FeSi-type ruthenium monosilicide in P213, no. 198, Sb(Si) | DD-RSH-CAM | minimum Sb–Ru interatomic distance in charge state +1 2.49 Å | antimony displacement from the lattice site in the +1 charge state 0.06 Å | minimum Sb–Ru interatomic distance in charge state 0 2.51 Å | antimony displacement from the lattice site in the 0 charge state 0.02 Å
hcp ruthenium metal in P63/mmc, no. 194, N(i) diffusion, path: the lowest for long-range travel along one line | RPBE (remark: a rival form or path lies close; the same calculation in PBEsol missed its lab check) | ΔV_m (> 0 if the migration barrier rises under compression) 2.4 Å3 | ∂E_m/∂ε_biax in the (001) plane, tensile strain positive -214 meV/% | change in migration barrier per unit tensile strain, uniaxial stress along [100] -80 meV/%